Crystal & Space group & System & Method & Remark & Result \\
\hline
orthorhombic Ga5AlP3Sb3 & Pmm2 & neutral P monovacancy (V_P) (site 2 of 3), 24-atom supercell & DFT-PBEsol & doubtful & total magnetization of the cell 0.452 Bohr magnetons; maximum site-projected spin moment 0.044 Bohr magnetons \\
monoclinic CoCNO2H5Cl2 & C2/c & neutral Co monovacancy (V_Co), 48-atom supercell & rVV10 & - & total magnetization of the cell 11 Bohr magnetons; maximum site-projected spin moment 2.733 Bohr magnetons \\
2H-YCuO2 & - & Ir at the Cu position (Ir_Cu), dopant: Ir, 25% & r²SCAN+SOC & doubtful: the moment doesn't fit the electron count, so bands are partly filled on this k-mesh & total magnetization of the cell 1.167 Bohr magnetons; maximum site-projected spin moment 0.991 Bohr magnetons; largest single-atom μ_orb (magnitude) 0.799 Bohr magnetons \\
orthorhombic SiS2 & Ibam & Bi at the Si position (Bi_Si), 1 in every 16 substituted & BEEF-vdW & - & total magnetization of the cell 1.002 Bohr magnetons; maximum site-projected spin moment 0.250 Bohr magnetons \\
monoclinic NaVO2F2 & P21 & Ti at the vanadium position (Ti_V), 1 in every 4 substituted & DFT-PBEsol & - & total magnetization of the cell 1 Bohr magnetons; maximum site-projected spin moment 0.583 Bohr magnetons \\
cubic inverse perovskite Ca3GeO & - & Sc at the Ca position (Sc_Ca), 1 in every 24 substituted & MS-PBEl & doubtful & total magnetization of the cell 0.251 Bohr magnetons; maximum site-projected spin moment 0.109 Bohr magnetons \\
monoclinic TiSi7C8 & Cm & P at the C position (P_C) (site 6 of 8), 1 in every 16 substituted & DFT-r2SCAN & - & total magnetization of the cell 0.938 Bohr magnetons; maximum site-projected spin moment 0.325 Bohr magnetons \\
orthorhombic GaAlS3 & Cmc21 & neutral Al monovacancy (V_Al), 30-atom supercell & v2-sregTM & doubtful: the moment doesn't fit the electron count, so bands are partly filled on this k-mesh & total magnetization of the cell 2.87 Bohr magnetons; maximum site-projected spin moment 0.388 Bohr magnetons \\
ZnSiO3 ilmenite & - & Ta at the Zn position (Ta_Zn), 1 in every 8 substituted & PBEsol+SOC & - & total magnetization of the cell 2.904 Bohr magnetons; maximum site-projected spin moment 1.579 Bohr magnetons; largest single-atom μ_orb (magnitude) 0.178 Bohr magnetons \\
double perovskite Sr2AlTaO6 & Fm-3m & As at the O position (As_O), 1 in every 24 substituted & TPSS & - & total magnetization of the cell 1 Bohr magnetons; maximum site-projected spin moment 0.324 Bohr magnetons \\
antifluorite Mg2C & - & Co at the Mg position (Co_Mg), 1 in every 32 substituted & DFT-PBEsol & - & total magnetization of the cell 3 Bohr magnetons; maximum site-projected spin moment 1.940 Bohr magnetons \\
rutile-type ZrO2 & - & neutral H interstitial (H_i), 24-atom supercell & DFT-PBEsol & doubtful & total magnetization of the cell 0.000 Bohr magnetons; maximum site-projected spin moment 0.000 Bohr magnetons \\